Calculated properties

W2MoSi6 (tungsten molybdenum silicide) [C222], biaxially strained by +0.5% in the (010) plane
functional: GGA-PBEsol
strain energy: 1.046 meV atom⁻¹
mean in-plane stress σ_∥ (positive = tensile): 2.594 GPa